Calculated properties

Calculations on NaPtIr2O6 (space group Cmmm) with PBEsol, harmonic yield a softest optical mode frequency at q = 0 in GGA-PBEsol (negative if unstable) of 97 1/cm, a highest zone-centre vibrational frequency in PBEsol neglecting LO–TO splitting of 734 1/cm, a lowest cell-doubling zone-boundary phonon frequency from PBEsol (imaginary frequencies given as negative) of 50 1/cm, a most negative imaginary-mode wavenumber calculated with the PBEsol functional (0 if none) of 0 1/cm, an upper edge of the PBEsol phonon spectrum of 738 1/cm and a ⟨ωph⟩ from PBEsol of 376 1/cm.